Computed values

Calculations on cubic Li2ZnGe (space group F-43m, No. 216) with r²SCAN yield an incompressibility of 56 GPa.
With r²SCAN, we obtain for the (100) surface of tetragonal Cu3Co2Se4 (space group P-42m, No. 111) a surface energy γ of 0.6 J/m2.
Calculations on triclinic Ag2BiGeO5 (space group P-1, No. 2) with r²SCAN+rVV10 yield a calculated VBM–CBM gap of 0.4 eV.
With HSE, we obtain for chalcopyrite CuAlSe2 (space group I-42d) a calculated minimum vertical gap between the valence and conduction bands of 2.33 eV and a calculated E_gap with SO coupling of 2.28 eV. In the lab, it shows a band gap of 2.65 eV (chalcopyrite, 110 K, direct) and a band gap of 2.67 eV (direct).
With r²SCAN, we obtain for InGeO (space group Cmme) a ΔEf of -1.0 eV per atom.
With the RPA on formation and cohesion (on r²SCAN's orbitals), we obtain for orthorhombic Sc3SiS2 (space group Immm, No. 71) a cohesive energy in the random-phase approximation of 5.25 eV per atom and a RPA formation energy of -1.63 eV per atom.
With r²SCAN+U, we obtain for tetragonal Cr3Nb2WO12 (space group I41md, No. 109) a ΔEf of -2.6 eV per atom.
Calculations on CuTaF8 (space group C2221) with r²SCAN+rVV10 yield a calculated VBM–CBM gap of 1.8 eV.